Simulation summary

orthorhombic Cd2SnO4 was studied in r2SCAN shifted to the HSE06 gap, where its calculated onset above band gap equals 0.74 eV, its onset of direct absorption at 10 per μm equals 3.55 eV, its direct absorption at 589 nm equals 0.00 per μm and its efficiency of an ideal solar cell 0.5 μm thick by direct absorption equals 6.3 %. Within r2SCAN shifted to the HSE06 gap, LiAgPu2Se4 (P2/m) is found to have a calculated onset above band gap of 0.49 eV, an onset of direct absorption at 10 per μm of 2.37 eV, a direct absorption at 589 nm of 0.68 per μm and an efficiency of an ideal solar cell 0.5 μm thick by direct absorption of 15.0 %.